C₁₀H₉Mo₂N₃O₈ in P-1, no. 2 | r2SCAN+rVV10 | bulk modulus K: 23 GPa